Formula, Symmetry, System, Theory, Remark, Result, measured
LiAgF4, P21/c, "(001) surface, 12.1 Å film", rev-vdW-DF2, -, electron affinity χ 8.43 eV, -
CaPd2As2, I4/mmm, "(100) surface, 4.3 Å film", PBEsol, doubtful, density of states N(E) averaged over approximately E_F ± 0.2 eV 0.435 states/eV per atom, -
TiTaSi4 (010), Amm2, 3.5 Å film, LDA, -, electron work function 4.70 eV, -
GaAl4P4As (010), Cm, 3.9 Å film, PBE, -, electron affinity χ 3.73 eV, -
GaInO3 (11-20), R3c, 5.3 Å film, r²SCAN, -, mean distance to the closest neighbouring atom 1.956 Å; separation of the film's two opposite outermost atomic planes 4.328 Å; min. internuclear distance 1.870 Å, -
InBP2, R3m, -, PBE+D3(BJ), doubtful: it includes the strain energy of another functional's geometry, E_form 0.16 eV atom⁻¹, -
MgZnAl8Hf2N12, Cm, -, PBE, -, directionally averaged hole effective mass (harmonic mean) 1.418 m_e, -
CoNiSi4, R-3m, "(11-20) surface, 9.4 Å film", PBEsol, -, density of states N(E) averaged over approximately E_F ± 0.2 eV 0.392 states/eV per atom, -
InAl3As4 (100), I4/mmm, 8.1 Å film, LDA, -, theoretical energy gap 0.00 eV, -
HfNbO4, P-4m2, -, WC, doubtful, density of states N(E) averaged over approximately E_F ± 0.4 eV 0.517 states/eV per atom, -
CaCdSn, P31m, -, PBEsol, -, density of states N(E) averaged over approximately E_F ± 0.4 eV 0.156 states/eV per atom, -
Pt2Al3, P-3m1, "neutral Pt vacancy, 45-atom cell, Al-rich", r²SCAN, -, defect formation enthalpy ΔH_f 0.58 eV, -
PbSnS2, R-3m, "(10-10) surface, 7.3 Å film", PBE, -, surface energy 0.23 J/m², -
GaBAl2As2Sb2 (010), Cm, 8.0 Å film, PBEsol, -, surface energy 0.63 J/m², -
beta-AlGaO3 (100), -, 5.9 Å film, HSE06@PBE, -, electron affinity χ 3.48 eV, -
Ca3BN3 (110), P4/mmm, 5.1 Å film, PBE, -, VBM depth below vacuum 2.91 eV, -
SnPS3, R-3, "Ga substituting for Sn, 1 in 6", LDA, -, theoretical largest energy gap near the Fermi level 0.687 eV; theoretical energy gap between occupied and unoccupied states 0.000 eV, -
IrPd3, Pm-3m, -, PBE, -, density of states N(E) averaged over approximately E_F ± 0.4 eV 1.510 states/eV per atom; VRH shear modulus G 84.40 GPa; polycrystalline Young's modulus (Hill) 223.4 GPa; frequency of the highest optical mode at Γ in the computed cell 217.2 cm^-1; enthalpy of mixing ΔH_mix with respect to pure Fm-3m palladium and Fm-3m iridium 136.7 meV atom⁻¹; Poisson's ratio (Voigt–Reuss–Hill average) 0.324, -
HfNF (110), F-43m, 12.7 Å film, HSE06@PBE, -, VBM depth below vacuum 5.77 eV, -
NaLiNb2O6, R3, "molybdenum on the niobium site (site 1 of 2), 1 in 8", PBE, "doubtful: the moment doesn't fit the electron count, so bands are partly filled on this k-mesh", net spin magnetization integrated over the cell 0.778 Bohr magnetons; largest on-site spin moment 0.520 Bohr magnetons, -
B3 beryllium sulfide (110), -, 20.7 Å film, SCAN, -, theoretical energy gap 3.35 eV, bulk BeS (F-43m): band gap 5.5 eV
AlCu, P-6m2, -, r2SCAN+D4, -, theoretical energy gap 0.00 eV, "AlCu (C2/m): band gap 0 eV (metallic, no gap)"
titanium monosilicide (010), Cmmm, 6.3 Å film, PW91, doubtful: it includes the strain energy of another functional's geometry, surface energy 1.08 J/m², -
CoNiAg2Cu4, P4/nmm, -, PET-OMat-S (machine-learned potential), -, mean atomic volume 13.1 Å³/atom, -